1. orthorhombic BiPd$_2$Pt (No. 51): MS2 calculated density 15.07 g/cm3, DOS at the Fermi level 0.42 per eV per atom